* BaLaO (space group P4/nmm), neutral vacant O site (Vac$_{O}$), 24-site supercell: HSEsol N(E) within ~0.4 eV of E$_{F}$ 0.991 states/eV per atom
* CoPd$_{2}$Ge$_{8}$ (space group P-1): DFT-r2SCAN N(E) within ~0.4 eV of E$_{F}$ 0.369 states/eV per atom